Simulation summary

transition-state theory on r2SCAN+rVV10 (no better than guessing on published processes) run on Ru(0001), with a full layer of H in fcc hollows versus amorphous SiO2 with 4.1 OH per nm², initial uptake of tricarbonyl(trimethylenemethane)ruthenium with no inhibitor, precursor at 10 Pa (remark: this method missed its lab check on sticking probabilities; first steps on ideal surfaces, not a film's selectivity; one patch of a glass that a learned potential made; the reference surface relaxed to a lower form; the slab has a lower form; this approach missed its lab check on selectivity) finished: log10 of the uptake rate on Ru covered with H relative to that on SiO₂, 150 °C = -8.2